First-principles data

Q: What does r²SCAN on HSE06 geometries give for interstitial Sc in diamond cubic Si (Fd-3m) (charge +2, spin 1/2, about C3v symmetry, nucleus: Si with 4 Si at 2.35 to 2.36 Å, 4.55 Å from the atom with the most spin, mean of 3 alike) (remark: rough, as it's sensitive to the k-mesh; the isotropic part lacks core polarization)?
A: The ²⁹Si isotropic hyperfine coupling constant is -10.7 MHz and the anisotropic HF interaction constant b for ²⁹Si (defined by A∥ = a + 2b) is -0.31 MHz.